Q: What does rev-vdW-DF2 give for the band of the antisymmetric Si-H stretch of SiH2 bonded to Ge and Si (one mode per cell) at the reacting site after the step Si2H6(g) → Si2H5* + H* (at the two atoms of one dimer (bare Si and bare Ge)) on otherwise H-covered Si(001)-2×1 (2.4 nm² cell) (remark: the product may have lower forms)?
A: The average bond length for the stretching mode is 1.499 angstrom.